uncovered TiN(100) compared with amorphous SiO2 having an OH density of 4.1 nm⁻², initial uptake of (2,4-dimethylpentadienyl)(ethylcyclopentadienyl)ruthenium after the inhibitor pyridine (100 Pa; a layer with a one-molecule gap in each cell wherever it stays), precursor pressure of 10 Pa; transition-state theory on r2SCAN+rVV10 (no better than guessing on published processes) (remark: this method missed its lab check on sticking probabilities; first steps on ideal surfaces, not a film's selectivity; one patch of a glass that a learned potential made; the slab has a lower form; this approach missed its lab check on selectivity; uptake on SiO2 is rough; uptake on TiN(100) may be too low); log10 of the uptake rate on TiN(100) over that on SiO2 (250 °C): -52.0; log10 of the uptake rate on TiN(100) over that on SiO2 (350 °C): -44.6